TiCu4Zn (Pmmm) was studied in DFT (r2SCAN), where its quadrupole coupling size (Zn) equals 1.46 MHz and its highest NQR line (Zn) equals 0.406 MHz. ScMg2Zr4 (#65) was studied in DFT (r2SCAN), where its permittivity at 633 nm (ε1) equals -5.6 and its permittivity at 633 nm (ε2) equals 19. CsNaZnBr4 (P21/m) was studied in r²SCAN+rVV10, where its hole mass (along b) equals 0.63 m_e, its hole mass (at 7° from the normal to the bc plane) equals 12 m_e and its hole mass (at 7° from c) equals 38 m_e. Ag4Au2In3 (#2) was studied in DFT (r2SCAN), where its electrons per atom (filled shells, Ag 4d) equals 9.8, its band centre from the Fermi level (filled shells, Ag 4d) equals -5.14 eV, its electrons per atom (filled shells, Au 5d) equals 9.7, its band centre from the Fermi level (filled shells, Au 5d) equals -4.79 eV, its electrons per atom (filled shells, In 5s) equals 1.3 and its band centre from the Fermi level (filled shells, In 5s) equals -5.90 eV. Within DFT (r2SCAN), NiPdGa (#62) is found to have a reflectance (450 nm) of 48 %, a reflectance (550 nm) of 54 %, a reflectance (633 nm) of 59 % and a reflectance (650 nm) of 60 %. Within DFT (r2SCAN), HfPTe (Immm) is found to have a wavelength (dip in reflectance) of 520 nm and a reflectance (dip in reflectance) of 38 %. Ca2PdPtSn4 (#38) was studied in DFT (r2SCAN), where its states at the Fermi level equals 0.31 per eV per atom. CeNdH2Br4 (#187) was studied in r²SCAN+rVV10, where its net moment without the 4f moments of Nd equals 0.00 μB per formula unit.